Formula  Symmetry  System  Method  Theoretical E_gap [eV]
ZnAl₂Se₂S₂  P4̄2m  -  hybrid DFT (HSE06)  3.3
MnPd2Au3Ni6  Pmm2  -  BLYP  0.0
Al₂SbBi  I4̄2d  (110) slab, 13.3 Å thin film  sX-LDA  0.8
ordered GaP₀.₅As₀.₅  -  thin (0001)-oriented layer, ca. 13 Å thick  DFT (LDA)  0.0
TaNb₂Mn₃  P4/mmm  (110) slab, 8.6 Å thin film  hybrid DFT (HSE06)  0.0
CsRbCdPb  Ama2  -  EV93  0.5
Cd₄SnS₃Te₂  R3m  (112̄0) slab, 4.1 Å thin film  DFT (r2SCAN)  2.3
Al₃InAsSb₃  Cm  -  hybrid DFT (HSE06)  1.5
Pd₂AgCu₃  -  thin (101)-oriented layer, t_film ≈ 8 Å, surface ∥ parent {310}_cubic, outermost Cu → Au  hybrid DFT (HSE06)  0.0
Ti₂Ta₂Ru₃Cu  R3m  (112̄0) slab, 10.9 Å thin film  DFT (r2SCAN)  0.0
Ti3GaC  Cmcm  -  AM05  0.0
TiCuAu₈  C2/m  -  PBEsol+DMFT  0.0
Al₃PAs₂  C2  (100) slab, 11.9 Å thin film  HISS  2.0
HfTaSe  P4/nmm  -  r²SCAN+D3(BJ)  0.0
AgZn₄  I4/mmm  -  hybrid DFT (HSE06)  0.0
Zr₂GaC  P6₃/mmc  -  EV93  0.0
Sc₂TaBC  C2  -  vdW-DF-cx  0.0
TiSiGe  Fdd2  (010) slab, 10.8 Å thin film  DFT (r2SCAN)  0.0
PtCuAl₄  C2/m  (100) slab, 6.7 Å thin film  hybrid DFT (HSE06)  0.0
BeCd₂HgTe₄  I4̄2m  -  DFT-PBEsol  0.7
Hf₂Nb₃TiC₆  C2/m  -  hybrid DFT (HSE06)  0.0
L12 TiPt3  Pm-3m  (311) surface, 4.7 Å film  hybrid DFT (HSE06)  0.0
BaHg2Ga3  P6/mmm  -  HSE12s  0.0
Ba₅SnS₆  C2/m  (010) slab, 19.9 Å thin film  hybrid DFT (HSE06)  2.3